DFT results

EAM (force field) run on orthorhombic ordered Zr0.5Ti0.5TaMo3 [#38], -1.5% biaxial strain in the (001) plane finished: energy relative to the unstrained structure = 9.125 meV atom⁻¹, mean in-plane stress (negative in compression) = -6.029 GPa
HSE06 run on MgCuGa [I4mm], on the lattice of MgPdGa finished: calculated band gap = 0.0 eV